Computed values

We ran r²SCAN+rVV10 on the (10-10) surface of CsScO(CO3) (space group P-62m) and found that its γ_surf is 0.7 J/m^2.
When a (110)-oriented triclinic nickel metavanadate surface is calculated with r²SCAN+U, the γ_surf is 0.6 J/m^2.